Computed values

With r2SCAN+rVV10, we obtain for the (0001) surface of Cs4BeSb2 (space group R-3m) an IP of 2.21 eV.

With r2SCAN, we obtain for the (011) surface of Sr3Ca3HfSn5O18 (space group P21/m) an IP of 4.80 eV.

Calculations on the (110) surface of Al2CO (space group I-42d) with r2SCAN yield an IP of 5.12 eV.

Calculations on the (100) surface of NiGeO3 (space group C2/m) with r2SCAN+U yield an IP of 6.86 eV.

Calculations on the (11-20) surface of Cd2SeS (space group P3m1) with r2SCAN yield an IP of 6.09 eV.

With r2SCAN, we obtain for the (0001) surface of ilmenite FeTiO3 (space group R-3) an IP of 4.02 eV.

With r2SCAN+rVV10, we obtain for the (110) orthorhombic zinc germanium nitride surface (space group Pna2_1) an IP of 5.11 eV.

Calculations on the (100) facet of cubic thallium bismuth telluride (TlBiTe2) (space group Fd-3m) with r2SCAN+rVV10 yield an IP of 4.83 eV.

With r2SCAN, we obtain for the (010) orthorhombic SrMg2O3 surface (space group Immm) an IP of 4.54 eV.

With r2SCAN, we obtain for the (001) orthorhombic Ca3MgGeN4 surface (space group Pnna) an IP of 3.29 eV.

With r2SCAN+rVV10, we obtain for the (001) facet of monoclinic potassium molybdate (K2MoO4) (space group C2/m) an IP of 6.89 eV.

With r2SCAN+D4, we obtain for the (0001) surface of PtS2 (space group R-3m) an IP of 6.22 eV.

Calculations on the (010) facet of monoclinic silver hexathiohypodiphosphate (Ag2PS3) (space group P2_1/c) with r2SCAN yield an IP of 5.67 eV.

Calculations on the (010) surface of P2S3 (space group Pnn2) with r2SCAN+rVV10 yield an IP of 6.14 eV.

Calculations on the (001) facet of monoclinic magnesium nitride (Mg3N2) (space group C2/m) with r2SCAN yield an IP of 3.54 eV.

Calculations on the (100) tetragonal Li2LaGaS4 surface (space group I-42m) with r2SCAN yield an IP of 6.94 eV.